DFT results

2H-copper indium oxide (space group P6₃/mmc) by DFT-PBEsol => electron band mass 0.49 m_0
orthorhombic ordered ZrTa₀.₅Nb₀.₅N₂ (space group Pmm2), (001) in-plane biaxial strain of +2%, no out-of-plane cell relaxation by DFT-PBEsol => calculated VBM–CBM gap 0.00 eV